Calculated properties

- NaBe2(BO3)F2 (C2, #5): r2SCAN electron eff. mass (3° off the (100) normal) 0.55 mₑ, electron m* at 3° relative to the c axis 0.65 mₑ, electron mass parallel to the b-axis 0.66 mₑ
- Na3Pr2HoSe6 (C2/m, #12): r2SCAN+rVV10 effective electron mass in the a direction 0.45 mₑ, electron mass parallel to the b-axis 0.45 mₑ, electron effective mass perpendicular to the ab plane 0.63 mₑ
- CaCoCmO4 (I4mm, #107): r2SCAN+U in-plane electron effective mass m*ab 0.50 mₑ
- Ba2Sr2Bi2S (I4/mmm, #139): r2SCAN+rVV10 in-plane electron effective mass m*ab 0.21 mₑ, c-axis electron effective mass 1.1 mₑ
- PbHF3 (P21/m, #11): r2SCAN electron mass parallel to the b-axis 0.94 mₑ, effective electron mass at 7° to the a direction 0.95 mₑ, me* at 7° from the ab-plane normal 1.5 mₑ
- PrMoO4Br (P-1, #2): r2SCAN me* at 20° from the ab-plane normal 1.1 mₑ, effective electron mass at 10° to the b* axis 1.6 mₑ, effective electron mass at 11° to the a direction 1.8 mₑ
- Fe2(SeO4)3 (R-3, #148): r2SCAN+U in-plane electron effective mass m*ab 12 mₑ
- C5H3N3O5 (Pna21, #33): r2SCAN+rVV10 c-axis electron effective mass 2.0 mₑ, electron mass parallel to the b-axis 21 mₑ
- C8H20N14Ni (P-1, #2): r2SCAN+rVV10 effective electron mass at 13° to the a direction 1.9 mₑ, me* at 18° from the ab-plane normal 7.7 mₑ, effective electron mass at 17° to the b* axis 11 mₑ
- Sr2HoRuO6 (P21/c, #14): r2SCAN electron mass parallel to the b-axis 0.61 mₑ, effective electron mass in the a direction 0.73 mₑ
- Sr3CoSb2O9 (C2/m, #12): r2SCAN+U electron mass parallel to the b-axis 0.40 mₑ, electron m* at 4° relative to the c axis 0.42 mₑ, electron eff. mass (4° off the (100) normal) 0.47 mₑ
- NaLa(CO3)2 (Pmc21): r2SCAN c-axis electron effective mass 5.4 mₑ, effective electron mass in the a direction 7.2 mₑ, electron mass parallel to the b-axis 38 mₑ
- Ca2ScTaO6 (P21/m): r2SCAN electron mass parallel to the b-axis 0.81 mₑ, effective electron mass m*e (∥ [10−1]) 1.2 mₑ, effective mass mn* for electrons 2° away from [101] 2.1 mₑ
- Na6P4O10·4H2O (P-1, #2): r2SCAN me* at 18° from the ab-plane normal 1.9 mₑ, effective electron mass along a direction 9° from [010] 21 mₑ, electron eff. mass (28° off the (100) normal) 44 mₑ
- C32H32N2O4Zn (C2): r2SCAN+rVV10 c-axis electron effective mass 2.3 mₑ, electron mass parallel to the b-axis 39 mₑ, conduction-band effective mass along the bc-plane normal 40 mₑ
- Tl3La2NpTe6 (C2/m, #12): r2SCAN+rVV10 effective electron mass at 2° to the a direction 0.61 mₑ, electron mass parallel to the b-axis 0.73 mₑ, me* at 2° from the ab-plane normal 2.4 mₑ
- EuRhF6 (P-1): r2SCAN effective mass mn* for electrons 17° away from [1−1−1] 6.3 mₑ, effective electron mass at 24° to the b* axis 12 mₑ, effective electron mass at 18° to the a direction 30 mₑ
- FrK2Sc(PO4)2 (P-3m1, #164): r2SCAN in-plane electron effective mass m*ab 1.3 mₑ, c-axis electron effective mass 5.4 mₑ
- YbAlAsO (Pmc21, #26): r2SCAN effective electron mass in the a direction 0.26 mₑ, c-axis electron effective mass 0.34 mₑ, electron mass parallel to the b-axis 0.45 mₑ
- SrSi7N10 (Pc, #7): r2SCAN electron mass parallel to the b-axis 0.45 mₑ, effective electron mass at 26° to the a direction 0.47 mₑ, me* at 26° from the ab-plane normal 0.55 mₑ
- Cs4BaV6O18 (R3c, #161): r2SCAN in-plane electron effective mass m*ab 7.6 mₑ, c-axis electron effective mass 6.2 mₑ
- C6H5IO (P212121, #19): r2SCAN+rVV10 effective electron mass in the a direction 1.7 mₑ, c-axis electron effective mass 15 mₑ, electron mass parallel to the b-axis 15 mₑ
- C6H16N6NiS2 (P-1): r2SCAN+rVV10 effective mass mn* for electrons 9° away from [1−10] 0.98 mₑ, effective mass mn* for electrons 15° away from [01−1] 2.4 mₑ, effective mass mn* for electrons 22° away from [111] 37 mₑ
- Mg2(OH)3Cl (Pnma, #62): r2SCAN c-axis electron effective mass 0.43 mₑ, effective electron mass in the a direction 0.44 mₑ, electron mass parallel to the b-axis 0.45 mₑ
- Mn5Si4O14 (P-1, #2): r2SCAN+U electron mass parallel to the b-axis 6.5 mₑ
- K2PbBe2F8 (R-3m, #166): r2SCAN in-plane electron effective mass m*ab 1.2 mₑ, c-axis electron effective mass 2.3 mₑ
- KLa(CO3)2 (C2/c, #15): r2SCAN electron eff. mass (17° off the (100) normal) 2.3 mₑ, electron mass parallel to the b-axis 2.4 mₑ, electron m* at 17° relative to the c axis 43 mₑ
- Rb4AuO4 (I4/m, #87): r2SCAN in-plane electron effective mass m*ab 6.6 mₑ
- LiVP2Se6 (C2, #5): r2SCAN+rVV10 electron m* at 11° relative to the c axis 1.4 mₑ, electron mass parallel to the b-axis 3.9 mₑ, electron eff. mass (11° off the (100) normal) 11 mₑ
- Nd2Cu2O2SeS (P4mm, #99): r2SCAN in-plane electron effective mass m*ab 0.35 mₑ, c-axis electron effective mass 0.56 mₑ
- Hg(BF4)Cl (C2/m, #12): r2SCAN+rVV10 electron m* at 3° relative to the c axis 0.63 mₑ, electron eff. mass (3° off the (100) normal) 0.90 mₑ, electron mass parallel to the b-axis 0.99 mₑ
- C13H8CuN7S (P21/m, #11): r2SCAN+rVV10 electron mass parallel to the b-axis 17 mₑ, c-axis electron effective mass 23 mₑ